BaSbAs in P21/m, Sr substituting for Ba, 1 in 8; PET-OMat-S (machine-learned potential); substitution energy 0.16 eV
Ni2Nb3TaSi4 in Cm; DFT (PBEsol); formation energy -0.78 eV per atom
Sr3SeF3 in R-3, neutral F vacancy, 28-atom supercell, referenced to the pure elements; r²SCAN+D3(BJ)-ATM (remark: doubtful: it includes the strain energy of another functional's geometry); formation energy 6.52 eV
In2PAs in Pmc21; r2SCAN meta-GGA; lattice constant a 4.236 Å; lattice constant b 7.341 Å; lattice constant c 6.960 Å
rubidium pentafluoroantimonate in Cmcm, Ge-on-Sb substitution, sublattice concentration 1/4; B3LYP; calculated widest gap near the Fermi level 2.631 eV; calculated gap between filled and empty levels 2.631 eV; net spin moment of the cell 1 μB; largest spin moment on one atom 0.188 μB
Ga3Cu4ScO8 in P2/m, neutral O vacancy (site 3 of 4), periodic cell with 32 atoms; r2SCAN meta-GGA; mean outward shift of the defect site's first shell of neighbours -0.130 Å; largest shift of a host atom 0.589 Å
CdHg3Sn2Si2P8 in C2; r2SCAN meta-GGA; mean distance from Hg to its 4 nearest neighbours 2.570 Å; mean distance from Cd to its 4 nearest neighbours 2.514 Å
InB5N4As2 in Cm, neutral B vacancy (site 1 of 5), periodic cell with 36 atoms; DFT (PBEsol); density of states within about 0.4 eV of the Fermi level 0.077 states/eV per atom
AlInSr6 in I4/mmm; PET-OMat-S (machine-learned potential); lowest optical phonon at the zone centre (negative if imaginary) 35.06 cm⁻¹
bismuth sulfobromide in P21/m, atomically thin sheet, thickness of 2 layers; rVV10; ionization potential 6.61 eV
SnPb4S3Se2 in Cm; r2SCAN meta-GGA; calculated band gap 0.62 eV
BaSrAl4O8 in Imm2, neutral O vacancy (site 2 of 3), 28-atom cell; HSE06 hybrid DFT; calculated widest gap near the Fermi level 4.057 eV; calculated gap between filled and empty levels 4.057 eV
Mo4W2Nb3(10-10) surface in P-3m1, thickness t = 3.9 Å; r²SCAN+SOC; work function 4.10 eV
Ir2CaSiGe in I4mm, neutral Ca vacancy, periodic cell with 25 atoms; vdW-DF-cx; density of states within about 0.4 eV of the Fermi level 0.340 states/eV per atom
NbTaLa2O8 in Cm; TASK; mean electron effective mass 1.19 electron masses
Al4Ag5 in I4/mmm; EAM (force field); shear modulus (Hill average) 29.63 GPa; Young's modulus (Hill average) 81.37 GPa; elastic constant C11 158.0 GPa; elastic constant C12 72.66 GPa; elastic constant C13 93.27 GPa; elastic constant C33 128.9 GPa
Sc2Ge2Se5 in Cm; DFT (PBEsol) (remark: doubtful); mean electron effective mass 0.64 electron masses
CdZn3Si2O8 in Imm2, Sn substituting for Si, 1 in 4; B1WC; calculated widest gap near the Fermi level 2.871 eV; calculated gap between filled and empty levels 2.871 eV
HCoOCl in P63mc; HSE06 hybrid DFT; calculated band gap 4.42 eV
Ta3V3Rh2 in R32; DFT (PBEsol) (remark: without LO-TO splitting); highest zone-center phonon frequency 337 cm⁻¹
La3P2S(11-20) surface in P-3m1, thickness t = 10.5 Å; WC (remark: doubtful: it includes the strain energy of another functional's geometry); surface energy 1.31 J/m²
SnMgSi2O6 in R3, atomically thin sheet, thickness of 2 layers; r²SCAN-L; calculated smallest direct gap 2.869 eV
Al5Pd2Ba in Immm, neutral Pd vacancy, 32-atom supercell, referenced to the pure elements; r²SCAN+SOC (remark: doubtful: it includes the strain energy of another functional's geometry); formation energy 2.85 eV
yttrium oxide, (001) slab, ca. 13 Å thick, outermost yttrium exchanged for lutetium; v2-sregTM; ionization potential 4.83 eV
AuPdPtTi in I-4m2; PET-OMat-S (machine-learned potential); lowest optical phonon at the zone centre (negative if imaginary) 119.5 cm⁻¹
BiInTi4N2 in P-6m2, P-on-N substitution, sublattice concentration 1/8; DFT (PBEsol); substitution energy 2.04 eV
MoNb4HfN6 in R3, O-on-N substitution (site 1 of 2), sublattice concentration 1/24; DFT (PBEsol); substitution energy -0.76 eV
Ga5Au2, (001) slab, ≈10-Å-thick layer with the outermost Au substituted by Cu, indices in the ordered crystal's lattice basis; r2SCAN meta-GGA (remark: doubtful); density of states within about 0.2 eV of the Fermi level 0.271 states/eV per atom
In5N2P2Sb in I-4m2; DFT (PBEsol) (remark: without LO-TO splitting); highest zone-center phonon frequency 433 cm⁻¹
Al3Ni2Y in P6/mmm, Si-on-Al substitution (site 1 of 2), sublattice concentration 1/18; HISS; density of states within about 0.4 eV of the Fermi level 0.337 states/eV per atom
Rh2B in Pnnm; OFR2 (remark: doubtful: it includes the strain energy of another functional's geometry); formation energy -0.27 eV per atom
Ni2PtCo3(001) surface in I41/amd, thickness t = 10.5 Å; SOGGA (remark: doubtful: it includes the strain energy of another functional's geometry); surface energy 2.99 J/m²